* migration of chlorine in the plane of the coincidence interface between Rh(111) and the Ti-terminated (111) face of TiN, matched at 16:13 surface cells, rotated by 13.9°, TiN strained by -0.4% and -0.4%: PBEsol (remark: the same calculation in r2SCAN missed its lab check; an idealized interface) migration energy of the Cl–vacancy pair on Rh sites along [-101] 3.00 eV, migration energy of the Cl–vacancy pair on Rh sites along [1-21] 3.00 eV, E$_{m}$^[-101] (Cl interstitial/interstitialcy) 2.05 eV, E$_{m}$^[1-21] (Cl interstitial/interstitialcy) 2.05 eV